| formula | symmetry | system | functional | remark | net magnetization [Bohr magnetons per atom] | experiment |
|---|---|---|---|---|---|---|
| Mn3O4 | I41/amd, #141 | -1% biaxial strain in the (100) plane | DFT (PBEsol) | not the ground state | 1.83 | unstrained Mn3O4 (I41/amd): saturation moment per atom = 0.267 μB (in a field of 10 kOe) |
| Cu2Sb-type AlMnGe | P4/nmm, #129 | -3% uniaxial strain along [001], other dimensions held | DFT (PBEsol) | - | 0.55 | unstrained AlMnGe (Cu2Sb type, P4/nmm): saturation moment per atom = 0.567 μB (spontaneous moment) |
| NbMnSe4 | P-6m2, #187 | - | DFT (PBE) | - | 0.47 | - |
| CoCu | P-6m2 | - | WC | - | 0.78 | - |
| V2NiO6 | - | 2D sheet, +1% biaxial strain in its plane | PBEsol+U | - | 0.22 | - |
| TiCrN2 | P-3m1 | -0.5% biaxial strain in the (0001) plane | DFT (PBEsol) | - | 0.54 | - |
| FeAs | P63/mmc | - | rSCAN | - | 0.80 | - |
| CrCoS2Br2 | - | 2D sheet | PBEsol+U | - | 0.83 | - |